Computed values

At the r2SCAN+rVV10 with HSE06 band edges level, a Gd atom occupying a W lattice site in WMoSe₄ (space group #187) (remark: further charges may be stable) shows a number of unpaired spins in the -1 charge state (4f electrons not counted) of 2.
According to r2SCAN+rVV10 with HSE06 band edges, a Nd atom occupying a Cd lattice site in Mg₃CdTe₄ (space group #215) (remark: further charges may be stable) has a number of unpaired spins in the +1 charge state (4f electrons not counted) of 0.00 and a number of unpaired spins in the 0 charge state (4f electrons not counted) of 1.
At the r2SCAN with HSE06 band edges level, Sn on the Er site in Er₃CuSnS₇ (space group #173) shows a number of unpaired spins in the +1 charge state (4f electrons not counted) of 0.00, a number of unpaired spins in the 0 charge state (4f electrons not counted) of 1 and a number of unpaired spins in the -1 charge state (4f electrons not counted) of 0.00.
At the r2SCAN with HSE06 band edges level, a Nd atom occupying a Ba lattice site in BaMgO₂ (space group #63) (remark: further charges may be stable) shows a number of unpaired spins in the +1 charge state (4f electrons not counted) of 0.00 and a number of unpaired spins in the 0 charge state (4f electrons not counted) of 1.